Calculated properties

| Crystal | Symmetry | System | Method | Remark | Result |
|---|---|---|---|---|---|
| clean TiN (100) facet | - | bis(dimethylamino)dimethylsilane adsorbed, A = 1.16 nm², P = 10 Pa | transition-state theory on r2SCAN+rVV10 | not checked against measurements | lg θeq for molecular adsorption at 250 °C, with no reactions considered -3.5 |
| HfZrO4 | Pc | Ti on Hf's site, polar orthorhombic phase, Hf and Zr in alternate (001) planes, charge +1, spin 1/2, about C1 symmetry, nucleus: Ti with 7 O at 1.89 to 2.30 Å, part of the defect, 2.14 Å from the atom with the most spin | PBEsol on HSE06 geometries | transition-metal guests' couplings missed their lab check; a lower, rearranged state exists; the orbital term is left out, and may be large | dipolar hyperfine constant T for ⁴⁷Ti (A∥ = a_iso + 2T) -0.10 MHz |
| reaction Ru(C2H5)Cp(CO)2* → RuCp(CO)2* + C2H5* on Ru(0001) precovered with 3.1 C2H5 per nm² | - | A = 1.59 nm² | RPBE//rev-vdW-DF2 | the barrier may be too high, as the path starts above the reactants' lowest state | transition-state energy referenced to the vapour-phase reactant 1.10 eV; ΔEa,app (covered − clean), with gas-phase reference states 0.79 eV |
| one Cu atom on a free-standing octahedral (1T) ZrS2 monolayer missing one S atom from the upper face and a nearest S atom from the lower face | - | - | r2SCAN+rVV10 | this method missed its lab check; the empty opening is metastable | binding energy at the most stable site, relative to the free atom (positive = bound) 3.82 eV; energy at the penetration transition state, referenced to the free atom -2.73 eV; energy relative to bulk Cu at its deepest site 0.32 eV; relative energy of the pass-through transition state (zero: Cu atom in its bulk) 1.41 eV; energy of the lowest-energy site referenced to the adatom on the pristine sheet -0.57 eV; energy change from an adatom on the pristine sheet to the transition state for crossing the sheet 0.53 eV |